Formula & System & Method & Remark & Result \\
\hline
HfO2/SiO2 on Si(001) (model 2) & Si dangling bond (backed by three Si) (charge 0; spin moment 1 μB; 0.6 Å into the Si from the Si/SiO2 interface at the channel's lower face; nearest its centre are Si at 0.0 Å, Si at 2.3 Å and Si at 2.3 Å) in a stack & PBEsol on HSE06 geometries & atoms' shifts narrowly missed their lab check; one small model of the interface & initial-state O 1s binding-energy shift caused by the defect (one atom 4.2 Å from the defect's centre) 0.00 eV \\
SiO2 on the polar faces of GaN & N dangling bond (backed by three Ga) (charge 0; spin moment 1 μB; 1.0 Å into the GaN from the interface at the N face (000-1) of GaN; nearest its centre are N at 0.0 Å, Ga at 1.9 Å and Ga at 1.9 Å) in a stack & PBEsol on HSE06 geometries & atoms' shifts narrowly missed their lab check; one small model of the interface & initial-state O 1s binding-energy shift caused by the defect (one atom 3.4 Å from the defect's centre) -0.08 eV \\
orthorhombic Hf0.5Zr0.5O2 between TiN(111) electrodes with 5.6 more O per nm² & La on Hf's site (2.8 Å into the orthorhombic Hf0.5Zr0.5O2 from the electrode's outer plane that the polarization points towards; nearest its centre are La at 0.0 Å, O at 2.2 Å and O at 2.3 Å) in a stack & PBEsol on r2SCAN geometries & atoms' shifts narrowly missed their lab check; one small model of the interface; the oxide has a head-to-head domain wall & initial-state O 1s binding-energy shift caused by the defect (one atom 2.2 Å from the defect's centre) -0.32 eV; initial-state O 1s binding-energy shift caused by the defect (one atom 2.3 Å from the defect's centre) -0.25 eV; initial-state O 1s binding-energy shift caused by the defect (one atom 2.4 Å from the defect's centre, the lower in value of 2 sorts there) -0.39 eV; initial-state O 1s binding-energy shift caused by the defect (one atom 2.4 Å from the defect's centre, the higher in value of 2 sorts there) -0.33 eV; initial-state O 1s binding-energy shift caused by the defect (one atom 2.5 Å from the defect's centre, the lower in value of 2 sorts there) -0.28 eV; initial-state O 1s binding-energy shift caused by the defect (one atom 2.5 Å from the defect's centre, the higher in value of 2 sorts there) -0.16 eV \\
model 3 of the polar SiO$_{2}$/4H-SiC interfaces & Si dangling bond (backed by three C) (charge 0; spin moment 1 μB; 0.7 Å into the 4H-SiC from the interface at the Si face (0001) of 4H-SiC; nearest its centre are Si at 0.0 Å, C at 1.9 Å and C at 1.9 Å) in a stack & PBEsol on HSE06 geometries & atoms' shifts narrowly missed their lab check; one small model of the interface & initial-state O 1s binding-energy shift caused by the defect (one atom 3.3 Å from the defect's centre) 0.01 eV; initial-state O 1s binding-energy shift caused by the defect (one atom 3.4 Å from the defect's centre) 0.00 eV; initial-state C 1s binding-energy shift caused by the defect (mean over 2 atoms 3.6 Å from the defect's centre) 0.01 eV \\